DFT results

Task: estimate the RPBE//rev-vdW-DF2 result for the reaction Hf(MeCp)2N* + H* → Hf(MeCp)N* + MeCpH* on Hf/N-terminated HfN(100) (MeCpH: 1-methylcyclopentadiene) (remark: an adsorbate's ring lies on the surface, and has nearly left its metal; the saddle is only one stage's, and another may be higher; the barrier may be far too high, as the path may not begin at the reactant's lowest pose; DFT didn't follow the whole path).
Answer: ETS − EIS, with the reactants adsorbed separately as the initial state 1.67 eV